Computed values

| crystal | symmetry | case | method | remark | formation energy with Fermi level in mid gap [eV] |
|---|---|---|---|---|---|
| Ba4SeS3 | Cmmm, #65 | antisite S on the Se sublattice, at the chemical potential limit most favorable to the defect | r2SCAN+rVV10 with HSE06 band edges | Its formation energy is below zero at every Fermi level, so either the crystal takes up this defect in bulk, or a competing phase that would limit it isn't listed | -0.22 |